* C10H22 [P-1]: r2SCAN+rVV10 shifted to the HSE06 gap static refractive index n(0) 1.58, high-frequency dielectric constant ε_∞ 2.49, 589 nm refractive index 1.59, zero-frequency electronic birefringence Δn(0) 0.019, optical anisotropy Δn (589 nm) 0.021, V-number 70
* Li4SmEr3Se8 [No. 166]: r2SCAN effective mass of conduction electrons within the a–b plane 0.44 mₑ, electron effective mass along the c axis 0.60 mₑ
* TiV3O8 [No. 9]: r2SCAN+U spontaneous magnetization 0.25 T
* La2Zr2O5S2 [I4/mmm]: r2SCAN splitting of the top two valence bands 0.00 eV
* ordered BeTe0.75Se0.25 [No. 115]: r2SCAN incompressibility 63 GPa
* Cu3O2(PO4) [No. 36]: r2SCAN hole effective mass along the c axis 5.8 mₑ, b-axis hole mass m_h,b 8.7 mₑ, effective hole mass parallel to a 19 mₑ
* lithium cadmium borate [No. 2]: r2SCAN hole mass along an axis tilted 17° from [011] 2.6 mₑ, hole mass along an axis tilted 15° from [1−11] 4.1 mₑ, hole mass along an axis tilted 24° from [10−1] 14 mₑ
* Cs8O3Br2 [C2/m]: r2SCAN+rVV10 shifted to the HSE06 gap static refractive index n(0) 1.75, high-frequency dielectric constant ε_∞ 3.05, 589 nm refractive index 1.82, zero-frequency electronic birefringence Δn(0) 0.038, optical anisotropy Δn (589 nm) 0.052, photon energy at which the direct absorption coefficient reaches 1 μm⁻¹ 2.68 eV